Simulation summary

crystal	space group	case	expt.	functional	remark	result
TiVO4	P-42_1m, #113	-	-	DFT (r2SCAN)	-	density of states within about 0.4 eV of the Fermi level 0.202 states/eV per atom; spin polarisation near the Fermi level 98.98 %; largest spin moment on one atom 1.002 μB
Y2BiO2	I4/mmm, #139	neutral missing Y atom, 25-atom supercell, elemental reference states	-	SevenNet-0 (machine-learned potential)	-	formation energy 5.56 eV
LaYO3(11-20) surface	P3m1, #156	thickness t = 5.7 Å	-	DFT-PBE	-	computed smallest direct gap 2.564 eV
Ta5NbC6	P2/m	-	-	PET-OMat-S (machine-learned potential)	-	shear modulus (Hill average) 174.8 GPa; Young's modulus (Hill average) 441.9 GPa
La5Sb3	P6_3/mcm, #193	neutral La self-interstitial, 32-atom supercell, La-rich conditions	-	DFT-PBEsol	-	formation energy 1.07 eV
PtCu3	Pm-3m	Zn substituting for Pt, 1 in 8	-	DFT-PBE	-	lattice constant a 3.721 Å; mean distance from the doped site to its 12 nearest neighbours 2.615 Å; change in volume per atom -0.447 %
Y2GeSiO7	Cm, #8	neutral missing Si atom, 55 atoms per supercell	-	r2SCAN+D3(BJ)	-	net spin moment of the cell 4 μB; largest spin moment on one atom 1.091 μB
Sc4AlN5	Immm	(010) surface, 6.7 Å film	-	HSE03	-	ionization potential 4.10 eV
Na3AsSe3	P2_13, #198	I atom occupying a Se lattice site, on 1 of 12 sublattice sites	-	DFT-PBE	doubtful: it includes the strain energy of another functional's geometry	substitution energy 0.00 eV
akimotoite (MgSiO3)	R-3, #148	(11-20) surface plane, thickness t = 9.4 Å	-	PBE+D3(BJ)	doubtful: it includes the strain energy of another functional's geometry	surface energy 1.75 J/m²
WMoSi4(100) surface	C2/m, #12	thickness t = 7.8 Å	-	DFT-PBE	-	work function 4.44 eV
Rb2CaSnCl6	R3, #146	neutral missing Rb atom (site 1 of 2), 30 atoms per supercell	-	DFT-PBE	-	mean outward shift of the defect site's first shell of neighbours 0.124 Å; largest shift of a host atom 0.266 Å
Ga3AlN4	Pm	-	-	DFT-PBE	-	volume 11.5 Å³ per atom
InGa2Al2N5	Cm, #8	neutral missing N atom (next to 3 Ga and 1 In), 30 atoms per supercell	-	DFT (r2SCAN)	doubtful: two programs disagree under PBEsol	net spin moment of the cell 0.938 μB
Sn3Ge2SiN8	Pm	neutral Sn vacancy (site 1 of 3), 28-atom cell, from the pure elements	-	PET-OMat-S (machine-learned potential)	-	formation energy 7.70 eV
Pb6S5Se(10-10) surface	P-3m1, #164	thickness t = 7.4 Å	-	DFT-PBE	-	surface energy 0.33 J/m²
TiTaO4	I-4m2	-	-	MACE-MPA-0 (machine-learned potential)	-	bulk modulus 124 GPa
In4GaP5(100) surface	Imm2, #44	thickness t = 4.1 Å	-	DFT-PBE	-	ionization potential 5.27 eV
GaInO3	R-3, #148	-	GaInO3 (β-Ga2O3 type, C2/m): band gap = 3.3 eV (approximate)	PBE0@PBE	-	computed band gap 3.65 eV
B1 PbSe	-	As atom occupying a Se lattice site, on 1 of 16 sublattice sites	-	PET-OMat-S (machine-learned potential)	-	substitution energy 1.44 eV
In5GaAl2P6As2	Cm	-	-	DFT-PBE	-	formation energy -0.30 eV per atom
K5NaSb2	P3m1	-	-	MS2	-	volume 40.9 Å³ per atom
NbV2MoO6	R3, #146	-	-	DFT-PBEsol	doubtful	net magnetic moment 0.28 μB per atom
RbSn2AsBr2	P-6m2, #187	Se atom occupying a Br lattice site, on 1 of 8 sublattice sites	-	DFT (r2SCAN)	-	lattice constant a 4.224 Å; lattice constant c 12.49 Å; mean distance from the doped site to its 6 nearest neighbours 3.272 Å; change in volume per atom -0.704 %
GaAlAs2	P3m1, #156	-	-	DFT (r2SCAN)	-	lattice constant a 4.000 Å; lattice constant c 6.589 Å; density 4.483 g/cm³; mean distance to the nearest neighbour 2.454 Å; shortest distance between two atoms 2.450 Å
BaSrZrTiO6	Pmm2, #25	-	-	SevenNet-0 (machine-learned potential)	-	formation energy -3.20 eV per atom
WMoC	P2_12_12, #18	neutral missing C atom (next to 4 Mo and 2 W), 24 atoms per supercell	-	DFT-PBEsol	-	density of states within about 0.4 eV of the Fermi level 0.528 states/eV per atom
Sn2PbSiGe4	Pm, #6	-	-	DFT-PBEsol	-	density of states within about 0.4 eV of the Fermi level 0.137 states/eV per atom; highest zone-centre vibration of the computed cell 341.2 cm⁻¹; energy of mixing from SnSiGe2 and SnPbGe2 in the Pm structure 30.40 meV/atom
Ga5P2As3(11-20) surface	R3m, #160	thickness t = 4.0 Å	-	DFT-PBE	-	ionization potential 5.36 eV
WSSe	P-3m1, #164	2D form, 1L	-	PBE+D3(BJ)	-	mean distance to the nearest neighbour 2.455 Å; height between the outermost atoms 3.264 Å; lattice constant a 3.220 Å
Hg6SeTe5	P3m1, #156	-	-	PBE+D3(BJ)	-	computed gap between filled and empty levels 0.000 eV
SiHfO4	P4/nbm	(100) surface, 10.1 Å film	-	revPBE	-	ionization potential 7.29 eV